We ran DFT-r2SCAN on a Zn atom (bonded to 4 O; 3.09 Å from the defect) at an O vacancy holding two H (charge +2; as one H on metal and a hydroxyl; the missing O was bonded to 3 In; nearest metals In at 2.0 Å, In at 2.2 Å, In at 2.2 Å, Ga at 3.0 Å and Zn at 3.1 Å) in a-InGaZnO (In:Ga:Zn = 4:2:3) (remark: not checked against measurements; a learned potential made the glass; without the cell's charged background, about 0.2 eV higher per unit of positive charge; with the core hole its sign may differ) and found that its Zn 1s binding energy shift in the initial-state approximation, relative to the Zn mean in the pristine film is -0.14 eV and its Zn 1s binding energy shift without final-state effects, relative to the same atom in the absence of the defect is 0.05 eV.
We ran HSE06 (partly with r2SCAN force constants) + T-matrix and Boltzmann transport on C_Ga in alpha-Ga₂O₃ (R-3c, #167) (charge state +1, off-center C, free-carrier scattering neglected, defect concentration 1×10²⁰ cm⁻³, 300 K, RTA) (remark: the same calculation in r2SCAN missed its lab check on dopants that give free carriers; the defect's scattering is probably a little low) and found that its upper cutoff frequency for 50% of the cumulative phonon thermal conductivity is 2.4 THz and its Λ_ph at 50% cumulative κ_ph is 51 nm.